r2SCAN gives CaIrIn5 (P4/mmm) an absorption of a small sphere in water (400 to 700 nm) of 16 μm²/μm³ and an absorption of a small sphere in water (700 to 1350 nm) of 4.0 μm²/μm³.
r2SCAN gives La2Ni2Ga3 (C2/m) an absorption of a small sphere in water (400 to 700 nm) of 17 μm²/μm³ and an absorption of a small sphere in water (700 to 1350 nm) of 5.5 μm²/μm³.